Calculated properties

Compound	System	Method	Remark	²⁹Si Fermi contact term [MHz]	Anisotropic ²⁹Si hyperfine constant b (A∥ = a + 2b) [MHz]
Si-I	substitutional vanadium, charge 0, spin 1/2, about D2d symmetry, nucleus: Si with 3 Si at 2.35 Å and 1 V at 2.45 Å, 2.45 Å from the atom with the most spin, mean of 4 alike	PBEsol on HSE06 geometries	the ground state is unsure; not a gapped ground state in this method; sensitive to the k-mesh; the isotropic part lacks core polarization	60.1	4.04